Calculated properties

Zn20Sn20O60 glass, manganese atom occupying a tin site (MnSn), mean of the individual site values by r2SCAN (remark: the same calculation in HSE06 failed its lab check; a learned potential made the glass) → (1-/0) CTL above the VBM 1.12 eV, (2-/1-) CTL above the VBM 2.46 eV
Pd3Au2Sb2 (C2/m) by r2SCAN → gold electric field gradient (V_zz) -8.68 ×10²¹ V/m², EFG asymmetry parameter η at the Au site 0.53, size of the Au NMR quadrupolar coupling C_Q 115 MHz, highest Au NQR frequency 60.1 MHz
La6Au2CN (P21/c), 197Au Mössbauer spectrum by r2SCAN → Au quadrupole splitting 0.66 mm/s, gold electric field gradient (V_zz) 6.20 ×10²¹ V/m², EFG asymmetry parameter η at the Au site 0.17
SrIrZnSn (R3m), 193Ir Mössbauer spectrum by r2SCAN → Ir quadrupole splitting 4.09 mm/s, iridium electric field gradient (V_zz) 26.5 ×10²¹ V/m², EFG asymmetry parameter η at the Ir site 0.00